Simulation summary

- zinc oxide: B3LYP E_form -1.7 eV atom⁻¹ [experimental value: formation enthalpy = -83.17 kcal/mol (wurtzite)]
- lithium trivanadate in P2₁/m, no. 11: PBE+D3 E_form -2.3 eV atom⁻¹